With r2SCAN, we obtain for K2Be(CN2)2 in I-42d, tetragonal an atomic volume of 15.1 A^3/atom. Calculations on Mg2Zr in P4/nmm, tetragonal with r2SCAN yield an atomic volume of 22.5 A^3/atom. Calculations on PtCuBe2 in I4/mmm, tetragonal with PBEsol yield an atomic volume of 10.5 A^3/atom. With r2SCAN, we obtain for Na2SnOTe in Immm, orthorhombic an atomic volume of 25.1 A^3/atom. With r²SCAN+rVV10, we obtain for PtPoI in P42/mmc, tetragonal an atomic volume of 30.8 A^3/atom. Calculations on LiBa4Au2 in R-3m, rhombohedral with r2SCAN yield an atomic volume of 47.3 A^3/atom. With r2SCAN, we obtain for ScCoBN in P4/nmm an atomic volume of 9.9 A^3/atom. With r2SCAN, we obtain for Li4Be2P2S in I4/mmm, tetragonal an atomic volume of 13.9 A^3/atom.